HCl on amorphous Al<sub>2</sub>O<sub>3</sub> (7.2 F per nm²), coverage 0.90 per nm², intact
functional: rev-vdW-DF2//r²SCAN+rVV10
remark: not checked against measurements; one small patch, and a learned potential made the glass; the surface is metastable, as it has a lower form; a bond of the surface opens
adsorption energy (negative if bound): -0.62 eV